[transition-state theory with Eckart tunneling on r²SCAN-D4//ωB97X-D3(BJ)] gas-phase protolysis Ru(C2H5)Cp(CO)2 + HCl → RuCpCl(CO)2 + C2H6 (remark: the same calculation in ωB97M-V missed its lab check on rates; one step's saddle wasn't found in DFT): log10 of the high-pressure-limit rate constant (cm³ molecule⁻¹ s⁻¹) at 100 °C = -23.8, log10 of the high-pressure-limit rate constant (cm³ molecule⁻¹ s⁻¹) at 200 °C = -21.7, log10 of the high-pressure-limit rate constant (cm³ molecule⁻¹ s⁻¹) at 300 °C = -20.2, log10 of the high-pressure-limit rate constant (cm³ molecule⁻¹ s⁻¹) at 400 °C = -19.2